Calculated properties

trigonal MgAl₃ in P3m1, (11-20) surface | r2SCAN meta-GGA | surface energy 0.81 J/m^2
rhombohedral ZnSi₂S in R3m, (11-20) surface | r2SCAN+rVV10 | surface energy 1.18 J/m^2
hexagonal BaAg₂ in P6/mmm, (10-12) surface | r2SCAN meta-GGA | surface energy 0.63 J/m^2
beta-NaFeO2-type MgSnN₂, (110) surface | r2SCAN meta-GGA | surface energy 1.77 J/m^2